{"compound": "ScC2O3", "space_group": "C2/m", "method": "r²SCAN+rVV10", "low-frequency dielectric constant": 9.8}
{"compound": "cesium mercury niobium telluride CsHgNbTe4", "space_group": "I-4", "method": "r2SCAN", "low-frequency dielectric constant": 10.9}
{"compound": "Sr5Ca4C9S3", "space_group": "P21", "method": "r2SCAN", "low-frequency dielectric constant": 19.1}
{"compound": "aluminum oxide Al2O3", "space_group": "Pbcn", "experiment": "Al2O3 (phase not stated): static permittivity 9 (293 K, at 60 Hz)", "method": "r2SCAN", "low-frequency dielectric constant": 11.6}
{"compound": "rubidium zirconium tin telluride Rb2ZrSnTe4", "space_group": "C2/c", "method": "r²SCAN+rVV10", "low-frequency dielectric constant": 16.1}
{"compound": "NaAsF6", "space_group": "Pn-3", "method": "r²SCAN+rVV10", "low-frequency dielectric constant": 3.3}
{"compound": "KNa3Mg4(BO3)4", "space_group": "R3", "method": "r2SCAN", "low-frequency dielectric constant": 6.3}
{"compound": "ordered Mg0.5Cd0.5Se2C2N2", "space_group": "P-1", "method": "r2SCAN", "low-frequency dielectric constant": 10.0}
{"compound": "double perovskite Cs2AgInF6", "method": "r2SCAN", "low-frequency dielectric constant": 8.0}
{"compound": "UV2O8", "space_group": "C2/m", "method": "r²SCAN+rVV10", "low-frequency dielectric constant": 46.2}
{"compound": "rocksalt LiCl", "space_group": "Fm-3m", "experiment": "static permittivity 11 (single crystal, 293 K, at 1 MHz)", "method": "r²SCAN+rVV10", "low-frequency dielectric constant": 11.0}
{"compound": "potassium mercury tin fluoride KHgSnF6", "space_group": "P-1", "method": "r2SCAN", "low-frequency dielectric constant": 8.5}